First-principles data

tetragonal CsNaMg$_{2}$P$_{2}$ (space group P4mm, tetragonal) by DFT (PBEsol) -> m$_{h}$* (harmonic average over directions) 0.678 m_0, Voigt–Reuss–Hill shear modulus 13.22 GPa, E$_{VRH}$ 33.40 GPa, elastic modulus C$_{11}$ 70.89 GPa, elastic modulus C$_{12}$ 3.99 GPa
rhombohedral Na$_{2}$MgSnBr$_{6}$ (space group R3, rhombohedral) by DFT (PBEsol) -> m$_{h}$* (harmonic average over directions) 2.971 m_0, Voigt–Reuss–Hill shear modulus 9.22 GPa, E$_{VRH}$ 24.60 GPa, elastic modulus C$_{11}$ 35.79 GPa, elastic modulus C$_{12}$ 18.40 GPa
CuHg2GaTe4 (space group Cm) by HSE06 hybrid DFT (remark: doubtful: the gap is so narrow that the bands may be inverted) -> m$_{h}$* (harmonic average over directions) 0.128 m_0
tetragonal KLiCdTe$_{2}$ (space group I$\bar{4}$m2, tetragonal) by DFT (PBEsol) -> m$_{h}$* (harmonic average over directions) 0.353 m_0, Voigt–Reuss–Hill shear modulus 8.25 GPa, E$_{VRH}$ 21.92 GPa, elastic modulus C$_{11}$ 47.98 GPa, elastic modulus C$_{12}$ 6.81 GPa
rhombohedral Cd$_{2}$HgZnS$_{4}$ (space group R3m, rhombohedral) by LAK -> m$_{h}$* (harmonic average over directions) 0.402 m_0
K2CuIrH6 (space group P-3m1) by vdW-DF-cx (remark: doubtful) -> m$_{h}$* (harmonic average over directions) 2.040 m_0
rhombohedral Mg$_{2}$AlIn$_{3}$Se$_{8}$ (space group R$\bar{3}$m, rhombohedral) by DFT (PBEsol) -> m$_{h}$* (harmonic average over directions) 0.567 m_0, Voigt–Reuss–Hill shear modulus 20.34 GPa, E$_{VRH}$ 54.72 GPa, highest Γ-point phonon frequency of the simulation cell 292.0 cm^-1, enthalpy of mixing ΔH$_{mix}$ from the Fd$\bar{3}$m end members MgAl$_{2}$Se$_{4}$ and MgIn$_{2}$Se$_{4}$ 8.244 meV/atom, Poisson's ratio (Voigt–Reuss–Hill average) 0.345
tetragonal In$_{5}$P$_{4}$As (space group I$\bar{4}$m2, tetragonal) by DFT-LDA -> m$_{h}$* (harmonic average over directions) 0.066 m_0, Voigt–Reuss–Hill shear modulus 32.71 GPa, E$_{VRH}$ 84.65 GPa, elastic modulus C$_{11}$ 119.4 GPa, elastic modulus C$_{12}$ 31.83 GPa
tetragonal KAlS$_{2}$ (space group I$\bar{4}$2d, tetragonal) by DFT-LDA -> m$_{h}$* (harmonic average over directions) 0.845 m_0
tetragonal Na$_{2}$BaSiSe$_{4}$ (space group I$\bar{4}$2m, tetragonal) by vdW-DF-C09 -> m$_{h}$* (harmonic average over directions) 0.983 m_0
orthorhombic Cd$_{2}$Cl$_{3}$Br (space group Pmm2, orthorhombic) by rVV10 (remark: doubtful) -> m$_{h}$* (harmonic average over directions) 4.426 m_0
CsSbTe2 (space group R3m) by r2SCAN meta-GGA (remark: doubtful) -> m$_{h}$* (harmonic average over directions) 1.420 m_0